Calculated properties

1. tetragonal GeSi3 [P-4m2], face: (0 0 1): a learned potential, on slabs that it relaxed and DFT didn't area-weighted surface energy of the Wulff shape (MLIP-relaxed slabs, no DFT relaxation) 1.62 J/m2, area fraction of the dominant facet family in the Wulff shape (MLIP-relaxed slabs, no DFT relaxation) 29 %, flatness of the equilibrium crystal shape from slabs relaxed with a machine-learning potential rather than DFT 1.06, equilibrium crystal shape (ECS) elongation from MLFF-relaxed slabs without DFT relaxation 1, sphericity Ψ of the Wulff construction from slabs optimized with a machine-learned interatomic potential and not with DFT 0.97, proportion of the equilibrium habit covered by {001} faces, based on MLP-relaxed slabs without DFT re-relaxation 4 %